First-principles data

Formula & Space group & Method & Remark & Result & expt. \\
\hline
Ra6IrAu & R3, no. 146 & DFT (r2SCAN) & - & density ρ 6.33 g/cc; energy above the convex hull of competing phases -11 meV/atom; E_coh per atom 2.71 eV per atom; N(EF) 0.35 per eV per atom & - \\
ordered GaSb0.75As0.25 & P-43m, no. 215 & hybrid DFT (HSE06) & - & Fröhlich scattering rate of electrons in the channel 3.6 per ps & - \\
TbIrGe & Pnma, no. 62 & DFT (r2SCAN) & 4f moments left out & total magnetic moment per atom 0.00 Bohr magnetons per atom & - \\
CdTeO3 (cadmium tellurite) & Pbca, no. 61 & DFT (r2SCAN) & - & enthalpy of formation -1.19 eV per atom & CdTeO3 (amorphous): formation enthalpy -1.28 eV/atom \\